Crystal	Space group	Case	Theory	Remark	Result
YRuIrGa₂	I-4m2	-	PBEsol	-	lowest optical phonon at the zone centre (negative if imaginary) 63.20 cm⁻¹; resistivity from phonons at 300 K (in the basal plane) 64.20 μΩ cm; resistivity from phonons at 300 K (along c) 90.60 μΩ cm; electron-phonon coupling constant λ 0.483; electrons' mean free path at 300 K 4.009 nm
Cs₂AsOF₅	I4mm	-	r2SCAN	doubtful	hole mass (harmonic mean over directions) 3.538 m_e
Cu₂Ga₃	P-3m1	-	optB88-vdW	-	lowest optical phonon at the zone centre (negative if imaginary) 68.94 cm⁻¹
K₆O₂S	P-31m	-	LDA	-	volume 28 Å³ per atom
Ba4ZnCd	Cmmm	-	AM05	-	density of states within about 0.4 eV of the Fermi level 1.040 states/eV per atom
Ag₂ZnPbS₄	I-42m	under 3 GPa	HSE06	doubtful	computed band gap 0.5 eV
SrMgZn₂Si₂	C2/m	-	PET-MAD-S 1.6 (machine-learned potential)	-	volume 20 Å³ per atom
Nb3Rh	Fm-3m	-	MS2	-	density of states within about 0.2 eV of the Fermi level 0.611 states/eV per atom; mean Fermi velocity 3.763 10⁵ m/s
Mg₃V₂O₈	Cmce	+1.5% isotropic strain within the (100) plane	MACE-MPA-0 (machine-learned potential)	-	volume 12 Å³ per atom
MgTlCl3	Pm-3m	-	HSE06	-	volume 25 Å³ per atom
MnGaSn	I4mm	+0.5% isotropic strain within the (001) plane	PBEsol	-	density of states within about 0.4 eV of the Fermi level 0.654 states/eV per atom; highest zone-centre vibration of the computed cell 209.8 cm⁻¹; largest spin moment on one atom 2.596 μB; energy relative to the unstrained cell 0.333 meV/atom; mean in-plane stress, positive in tension 0.662 GPa
Nb₂MoNi	P4/mmm	-	MACE-MPA-0 (machine-learned potential)	-	shear modulus (Hill average) 51.47 GPa; Young's modulus (Hill average) 141.5 GPa; elastic constant C11 283.7 GPa; elastic constant C12 150.1 GPa; elastic constant C13 140.1 GPa; elastic constant C33 260.3 GPa
Fr3CsAt4	Im-3m	-	PBEsol	-	mean electronic relative permittivity 4.015; long-wavelength refractive index (mean over directions) 2.004; birefringence (extraordinary less ordinary index) 0.000
WRhCu₂	P4/mmm	-	PBEsol	-	volume 13 Å³ per atom
Ti₂TaWN₂	P4mm	-	TM	-	density of states within about 0.2 eV of the Fermi level 0.904 states/eV per atom
BaCN₂	R-3m	-	HSE06	-	computed smallest direct gap 5.110 eV
Rb₂TlI₃	Immm	+0.75% isotropic strain within the (001) plane	HISS+SOC	-	computed smallest direct gap 3.825 eV; energy relative to the unstrained cell 0.335 meV/atom; mean in-plane stress, positive in tension 0.147 GPa
CaMgZnWO6	R3	-	r2SCAN	-	static dielectric constant 22
AlB₄P₄Sb	Imm2	-	PET-OMAD-S (machine-learned potential)	-	elastic Debye temperature 635.0 K
HgZn₄Te₅	R3m	under uniaxial strain of +3% in the [1-100] direction	HSE06	-	lattice constant a 4.491 Å; lattice constant c 53.72 Å; density 5.963 g/cm³; mean distance to the nearest neighbour 2.678 Å; shortest distance from Te to its first shell of neighbours 2.656 Å; longest distance from Te to its first shell of neighbours 2.813 Å
K₄InI₃Br₂	C2/m	under uniaxial strain of +1% in the [010] direction	r2SCAN	without LO-TO splitting	highest zone-center phonon frequency 124 cm⁻¹
CdHg4Zn3Se8	R3m	-	r2SCAN	-	lowest optical phonon at the zone centre (negative if imaginary) 14.46 cm⁻¹; mean lattice thermal conductivity at 300 K 0.697 W/(m K); lattice thermal conductivity across the c axis at 300 K 0.847 W/(m K); lattice thermal conductivity along the c axis at 300 K 0.399 W/(m K); mean lattice thermal conductivity at 300 K with a single isotope of each element 0.704 W/(m K)
SnSi₂Ge₂	Cm	under 1.5 GPa	PET-OMAD-S (machine-learned potential)	without LO-TO splitting	highest zone-center phonon frequency 398 cm⁻¹
Y2Zn4Al3Ga	C222	-	PBEsol	-	formation energy -0.4 eV per atom